First-principles data

Within rev-vdW-DF2, adsorbed SiH$_{2}$ on the Si-terminated (110) surface of Mo$_{3}$Si at a preadsorbed Si coverage of 14.8 atoms nm⁻² (cell cross-section 1.35 nm^2) (remark: the surface itself rearranges; an adsorbed state may be short-lived; the layer has a lower arrangement that the search missed) is found to have a shortest bond from adsorbate Si to surface Si of 2.35 Å and a Si-H bond length within the adsorbate of 1.50 Å.